DFT results

## GaZrAsO6 (P312)
HSE06 hybrid DFT results
calculated Eg (direct): 5.13 eV
calculated band gap with SOC: 4.92 eV
crystal density: 5.86 g/cm³
ΔE vs. competing phases: 61 meV/atom

## NaMoSeS (P-1)
HSE06 hybrid DFT results
calculated Eg (direct): 1.25 eV
calculated band gap with SOC: 1.23 eV

## AgCdBeAlS4 (I-4)
HSE06 hybrid DFT results
calculated Eg (direct): 3.21 eV

## ZnScGaO4 (P2/m)
HSE06 hybrid DFT results
calculated Eg (direct): 4.29 eV
crystal density: 5.10 g/cm³
ΔE vs. competing phases: 26 meV/atom

## SrWO4 (I4_1/amd)
HSE06 hybrid DFT results
calculated Eg (direct): 6.15 eV

## BaV2O6 (Pmc21)
r2SCAN meta-GGA results
calculated Eg (direct): 3.14 eV

## Bi2PdO4 (P4/ncc)
HSE06 hybrid DFT results
calculated Eg (direct): 2.11 eV

## SO3 (R-3c)
r2SCAN+rVV10 results
calculated Eg (direct): 2.36 eV